Simulation summary

Within HSE06@PBE, the (010) surface of Cd2HgS2Se (Cm) (6.2 Å film) is found to have a computed minimum direct energy gap of 2.195 eV.
In experiments on bulk Mg3P2 (Ia-3), the band gap is 1.6 eV (approximate value). Within PBE, a (111)-oriented surface of Mg3P2 (Pn-3m) (t_film = 3.5 Å) is found to have a computed minimum direct energy gap of 1.167 eV.
The (010) surface of HfTiO4 (P21/m) (3.6 Å film) was studied in PBEsol, where its computed minimum direct energy gap equals 3.815 eV.
A two-dimensional (2D) nanosheet of Sn3CdO4 (Amm2) (2-layer-thick film) was studied in PBE+D3(BJ), where its computed minimum direct energy gap equals 0.714 eV.
The (110) surface of CsTlClI (P4mm) (6.8 Å film) was studied in HSE06@PBE, where its computed minimum direct energy gap equals 4.105 eV.
Measurements on ZnSe0.5Te0.5 (alloy, F-43m) find a band gap of 2.12 eV. Within PBE, ordered ZnSe0.5Te0.5 (P3m1) is found to have a computed minimum direct energy gap of 0.564 eV.
Within r²SCAN+D3(BJ), a (11-20)-oriented surface of Al3PAs2 (P3m1) (t_film = 7.9 Å) is found to have a computed minimum direct energy gap of 1.756 eV.
A (110)-oriented surface of HfGeTe4 (Cmc2_1) (t_film = 11.5 Å) was studied in PBE0@PBE, where its computed minimum direct energy gap equals 1.682 eV.
In the lab, bulk Si (Fd-3m) shows a smallest direct gap of 3.4 eV (298 K, at Γ). A (001)-oriented surface of Si (H-passivated thin film, t = 20.5 Å) was studied in HSE06@PBE, where its computed minimum direct energy gap equals 1.460 eV.
Within HSE06@PBE, a (11-20)-oriented surface of GaInPAs (P3m1) (t_film = 4.1 Å) is found to have a computed minimum direct energy gap of 2.569 eV.
As measured, bulk LiNbO3 (R3c) has a smallest direct gap of 3.9 eV (single crystal, 298 K, direct transition). The (10-11) surface of ilmenite-type LiNbO3 (R-3) (17.3 Å film) was studied in HSE06@PBE, where its computed minimum direct energy gap equals 5.604 eV.
Within HSE06@PBE, a (11-20)-oriented surface of AlGa2P2As (P3m1) (t_film = 7.9 Å) is found to have a computed minimum direct energy gap of 2.230 eV.